DFT results

When MgMo4Al (C2/m) (-1.2% biaxial strain in the (001) plane) is calculated with r2SCAN, the lattice constant a is 9.570 Å, the lattice constant b is 3.217 Å, the lattice constant c is 6.584 Å, the density is 7.552 g/cm³, the mean distance to the nearest neighbour is 2.667 Å and the shortest distance from Mg to its first shell of neighbours is 2.829 Å. Experiment gives Sn (white tin (tetragonal), I41/amd) at ambient pressure a density of 7.31 g/cm³. We ran PBE on BC8 Sn (at 2.5 gigapascals) and found that its lattice constant a is 7.942 Å, its density is 6.297 g/cm³, its mean distance to the nearest neighbour is 2.847 Å and its mean distance from the Sn site to its 4 nearest neighbours is 2.851 Å. We ran PBE+D3(BJ) on the tungsten rhenium sulfide WReS₄ (P6̄m2, no. 187) and found that its lattice constant a is 3.148 Å, its lattice constant c is 11.97 Å, its density is 8.053 g/cm³ and its mean distance to the nearest neighbour is 2.401 Å. As measured, Bi2Se3 (Sb2Te3 type, R-3m) at ambient pressure has a = 4.14, c = 28.6 Å. As measured, Bi2Se3 (rhombohedral, R-3m) at ambient pressure has a density of 7.66 g/cm³ (293 K). We ran PBE+D3(BJ) on rhombohedral Bi₂Se₃ (at 1.5 gigapascals) and found that its lattice constant a is 4.108 Å, its lattice constant c is 27.88 Å, its density is 8.006 g/cm³, its mean distance to the nearest neighbour is 2.888 Å, its shortest distance from Se to its first shell of neighbours is 2.850 Å and its longest distance from Se to its first shell of neighbours is 3.043 Å.